{"formula": "InGa₄Al₃Sb₄As₄", "sg": "#6", "xc": "PBEsol+D3(BJ)", "remark": "doubtful: it includes the strain energy of another functional's geometry", "energy of mixing from InGa4Al3As8 and InGa4Al3Sb8 in the Pm structure [meV/atom]": 28.77}
{"formula": "InGa₄Al₃SbAs₇", "sg": "#6", "xc": "PBE", "remark": "doubtful: it includes the strain energy of another functional's geometry", "energy of mixing from InGa4Al3As8 and InGa4Al3Sb8 in the Pm structure [meV/atom]": 19.68}